We ran r2SCAN on the (111) surface of CrIr3 (Pm-3m) (ending in CrIr3 over CrIr3) and found that its Ir surface-atom displacement along the outward normal, referenced to the slab center is -0.06 Å and its Cr surface-atom displacement along the outward normal, referenced to the slab center is -0.02 Å.